Computed values

Task: estimate the PBEsol result for W substituting for Nb (site 1 of 3) in Nb4As3P [C2] (1 in 16).
Answer: ΔE_sub 1.43 eV

Task: estimate the PET-OMat-S (machine-learned potential) result for Hg substituting for In in In4Sb3As [P-43m] (1 in 16).
Answer: ΔE_sub 0.73 eV

Q: What does PBEsol give for a Pd substitutional on Ag in LiAg2Ga [Fm-3m] (substituted fraction x = 1/16)?
A: The ΔE_sub is -0.75 eV.

Q: What does LDA give for Pb substituting for In in InGaS2 [R3m] (1 in 7) (remark: doubtful: it includes the strain energy of another functional's geometry)?
A: The ΔE_sub is 1.70 eV.

Task: estimate the r2SCAN result for an In substitutional on Mg (next to 3 S and 1 Se) in ordered MgS0.5Se0.5 [R3m] (substituted fraction x = 1/14).
Answer: ΔE_sub 2.79 eV

Task: estimate the SevenNet-0 (machine-learned potential) result for a Cl substitutional on Se in antifluorite Li2Se [Fm-3m] (substituted fraction x = 1/16).
Answer: ΔE_sub -0.25 eV

Q: What does PBEsol give for Si substituting for N (next to 3 Al and 1 In) in InAlN2 [Cm] (under +1% of biaxial strain in the (10-10) plane (on the ordered crystal's own axes), 1 in 16)?
A: The ΔE_sub is 4.38 eV.

Q: What does r2SCAN give for a C substitutional on N in HfWN2 [P-6m2] (substituted fraction x = 1/18) (remark: doubtful: it includes the strain energy of another functional's geometry)?
A: The ΔE_sub is 0.60 eV.

Task: estimate the vdW-DF-cx result for a Mo substitutional on Nb in LuNbSe4 [P-6m2] (doped at 1 in 4, biaxially strained by -1% in the (0001) plane) (remark: doubtful: it includes the strain energy of another functional's geometry).
Answer: ΔE_sub 0.75 eV

Q: What does LDA give for a Pb substitutional on In (site 2 of 3) in ordered In0.6Al0.4As [R3m] (substituted fraction x = 1/12) (remark: doubtful: it includes the strain energy of another functional's geometry)?
A: The ΔE_sub is 1.33 eV.

Task: estimate the PBEsol result for an Y substitutional on Hf in HfO2 [P4_2/nmc] (doped at 1 in 8, biaxially strained by +0.75% in the (001) plane) (remark: doubtful: it includes the strain energy of another functional's geometry).
Answer: ΔE_sub 2.03 eV

Q: What does PBE give for a Zn substitutional on In (site 1 of 2) in ScIn2Al3N6 [P3m1] (substituted fraction x = 1/6) (remark: doubtful: it includes the strain energy of another functional's geometry)?
A: The ΔE_sub is 0.49 eV.

Q: What does PBE give for a Sn substitutional on Ga (site 2 of 2) in InGaAlAs3 [Cm] (substituted fraction x = 1/6) (remark: doubtful: it includes the strain energy of another functional's geometry)?
A: The ΔE_sub is 1.17 eV.

Q: What does r2SCAN+rVV10 give for Te substituting for Se in ThOSe [P4/nmm] (1 in 8)?
A: The ΔE_sub is 1.32 eV.

Task: estimate the LDA result for a Sb substitutional on Se (site 3 of 4) in TiSnSe4 [P3m1] (substituted fraction x = 1/16) (remark: doubtful: it includes the strain energy of another functional's geometry).
Answer: ΔE_sub 1.50 eV

Q: What does SevenNet-0 (machine-learned potential) give for an Al substitutional on Ga (site 3 of 3) in ordered In0.5Ga1.5O3 [R3] (substituted fraction x = 1/12)?
A: The ΔE_sub is -2.77 eV.